Computed values

formula, space group, system, functional, result
Au2Pd, I4/mmm, -, GGA-PBEsol, in-plane ρλ product 11.66 10⁻¹⁶ Ω m²; (ρλ)_c 9.284 10⁻¹⁶ Ω m²
Zr3Sn, I4/mmm, -, r²SCAN, in-plane ρλ product 12.93 10⁻¹⁶ Ω m²; (ρλ)_c 17.65 10⁻¹⁶ Ω m²
VYN2, R-3m, lattice fixed to that of YTaN2, LDA, in-plane ρλ product 12.81 10⁻¹⁶ Ω m²; (ρλ)_c 19.36 10⁻¹⁶ Ω m²
body-centered cubic Ta, -, +2% uniaxial deformation along [001], LAK, in-plane ρλ product 4.757 10⁻¹⁶ Ω m²; (ρλ)_c 5.147 10⁻¹⁶ Ω m²; strain energy 3.005 meV/atom; axial stress under uniaxial loading (tensile positive) 2.463 GPa
AuTi, P4/mmm, -, N12, in-plane ρλ product 4.993 10⁻¹⁶ Ω m²; (ρλ)_c 7.630 10⁻¹⁶ Ω m²
Ni2CaBaSi2, P4mm, -, GGA-PBEsol, in-plane ρλ product 12.04 10⁻¹⁶ Ω m²; (ρλ)_c 26.39 10⁻¹⁶ Ω m²; ν (Hill average) 0.196; aggregate compressional wave velocity V_P 3.579 km s⁻¹; aggregate shear-wave velocity V_S 2.202 km s⁻¹; θ_D from the mean sound velocity 258.2 K
TiIn, P4/mmm, on the lattice of TiAl, r²SCAN, in-plane ρλ product 9.618 10⁻¹⁶ Ω m²; (ρλ)_c 14.73 10⁻¹⁶ Ω m²
Ga2ScMg, P4/mmm, -, GGA-PBEsol, in-plane ρλ product 15.12 10⁻¹⁶ Ω m²; (ρλ)_c 13.16 10⁻¹⁶ Ω m²; ν (Hill average) 0.192; aggregate compressional wave velocity V_P 5.526 km s⁻¹; aggregate shear-wave velocity V_S 3.412 km s⁻¹; θ_D from the mean sound velocity 430.6 K
Zn2AuY3, P-3m1, -, GGA-PBEsol, in-plane ρλ product 14.65 10⁻¹⁶ Ω m²; (ρλ)_c 28.25 10⁻¹⁶ Ω m²; ν (Hill average) 0.301; aggregate compressional wave velocity V_P 4.071 km s⁻¹; aggregate shear-wave velocity V_S 2.174 km s⁻¹; θ_D from the mean sound velocity 257.9 K
body-centered cubic Mo, -, +3% uniaxial deformation along [001], AM05, in-plane ρλ product 6.017 10⁻¹⁶ Ω m²; (ρλ)_c 5.984 10⁻¹⁶ Ω m²; strain energy 17.83 meV/atom; axial stress under uniaxial loading (tensile positive) 11.74 GPa
InLu2Se, R-3m, -, r²SCAN, in-plane ρλ product 18.66 10⁻¹⁶ Ω m²; (ρλ)_c 17.12 10⁻¹⁶ Ω m²
SnPd2Au, I-4m2, -, GGA-PBEsol, in-plane ρλ product 12.05 10⁻¹⁶ Ω m²; (ρλ)_c 9.003 10⁻¹⁶ Ω m²